First-principles data

According to DFT (PBEsol), neutral Mg on the Si site in magnesium metasilicate (space group R32, rhombohedral) (cell size N_atoms = 40) has a net spin magnetization integrated over the cell of 1.999 μB and a largest atomic spin magnetic moment of 0.263 μB.
At the r2SCAN+rVV10 level, Nb2W2SSe7 (space group Pm) (remark: doubtful: it includes the strain energy of another functional's geometry) shows a ΔH_f of -0.8 eV atom⁻¹.
According to DFT (PBEsol), the (1 0 0) orthorhombic tungsten monophosphide surface (11.4 Å slab) has a mean nearest-neighbour distance of 2.442 Å, a geometric slab thickness excluding atomic radii of 10.25 Å and a minimum interatomic distance of 2.409 Å.
According to r2SCAN meta-GGA, the (112̄0) CoPt surface (space group R3̄m, rhombohedral) (9.3 Å slab) has an electron work function of 4.7 eV.
At the r2SCAN meta-GGA level, N substituting for C (4-fold site) in rhombohedral aluminium carbide (-1.5% (0001) epitaxial strain, dopant fraction 1/12) (remark: doubtful) shows a net spin magnetization integrated over the cell of 0.125 μB and a largest atomic spin magnetic moment of 0.006 μB.
At the DFT (PBEsol) level, H substituting for O in osmium(VI) oxide (space group Pm3̄m, cubic) (1 of 24 replaced) (remark: doubtful: it includes the strain energy of another functional's geometry) shows a substitution energy E_sub of 2.4 eV.
According to PET-MAD-S 1.6 (machine-learned potential), the (0 0 1) B20 nickel monosilicide surface (6.7 Å slab) has a surface energy σ of 1.0 J/m^2.
According to PW91, AuAg3 (space group P63/mmc) has a density of states N(E) averaged over approximately E_F ± 0.2 eV of 0.284 states/eV per atom.
According to DFT (PBEsol), the (112̄0) 2H-gallium(III) antimonide surface (6.5 Å slab) has an ionization energy of 5.0 eV. Experiment gives GaSb (F-43m) an ionisation energy of 4.91 eV.
At the HSE06 hybrid DFT level, a neutral Ge-on-Sn antisite in SnGeO4 (space group Cmmm) (24-atom cell) shows a calculated largest spacing between adjacent energy levels near the Fermi level of 2.500 eV and a calculated energy separation between the highest filled and lowest empty states of 2.500 eV.
At the PBE+D4 level, the (112̄0) CuPt-ordered InP₀.₅As₀.₅ surface (10.6 Å slab) shows an ionization energy of 5.0 eV.
According to PBE+D3(BJ), a neutral vacancy on the S sublattice (site 3 of 5) in ordered W₀.₂₅Mo₀.₇₅S₁.₂₅Se₀.₇₅ (space group Pm, monoclinic) (cell size N_atoms = 24) has an average outward relaxation of the first-neighbor shell around the defect of -0.026 Å and a max. displacement of host atoms of 0.071 Å.
At the DFT (PBE) level, Zr10Al6O (space group P-31m) shows a density of states N(E) averaged over approximately E_F ± 0.4 eV of 0.877 states/eV per atom.
According to DFT (PBEsol), the (112̄0) ZrTaC₂ surface (space group R3̄m, rhombohedral) (9.6 Å slab) has a density of states N(E) averaged over approximately E_F ± 0.2 eV of 0.382 states/eV per atom.
At the GFN1-xTB (tight binding) level, Si₂CGe (space group Pmc2₁, orthorhombic) shows a density of states N(E) averaged over approximately E_F ± 0.4 eV of 0.034 states/eV per atom.
According to MACE-MPA-0 (machine-learned potential), the (101̄1) PtTe surface (space group R3̄m, rhombohedral) (6.8 Å slab) has a surface energy σ of 0.5 J/m^2.
At the r2SCAN meta-GGA level, the (11-20) surface of NiCoO2 (space group R-3m) (4.2 Å film) shows a calculated E_gap of 0.0 eV.
According to vdW-DF-C09, a (100) surface slab of vanadium(IV) oxide (~11 Å thick, outermost O replaced by Se) has a net magnetization of 0.3 μB per atom.
According to DFT (PBE), Mg₂Zn₂H₅F₃ (space group Cm, monoclinic) has a hole effective mass (harmonic mean over directions) of 0.785 m0.
At the DFT (PBEsol) level, a neutral interstitial O atom in rock-salt tin(II) selenide (cell size N_atoms = 32) shows a calculated energy separation between the highest filled and lowest empty states of 0.000 eV and a calculated largest spacing between adjacent energy levels near the Fermi level of 0.317 eV. As measured, undoped SnSe (B29, Pnma) has a band gap of 0.88 eV.
According to PET-OMat-S (machine-learned potential), Hf substituting for Ti in Ba2ZrTiO6 (space group P4mm) (1 in 4) has a substitution energy E_sub of -1.3 eV.
At the DFT (PBEsol) level, a freestanding sheet of Al₆TeS₂Se₃ (remark: doubtful: the cell and its end members may not have kept one structure) shows a ΔE_mix vs. isostructural 2D Al₂TeSe and 2D Al₂SSe of -10.57 meV per atom.
According to DFT (PBE), the (001) surface of Pt3Au (space group C2/c) (4.6 Å film) has an electron work function of 5.6 eV.
According to DFT (PBEsol), Mn substituting for Zn in ordered Cd₀.₅Zn₀.₅S₀.₅Se₀.₅ (space group Pmm2, orthorhombic) (biaxial ε_∥ = +0.75% on (100) ≡ {100}_tet, doping level 1/8) has a length of lattice vector a of 3.980 Å, a b of 4.085 Å, a lattice constant c of 5.830 Å, an average bond length at the dopant site (4 nearest neighbors) of 2.441 Å and a lattice volume change on a per-atom basis of 0.297 %.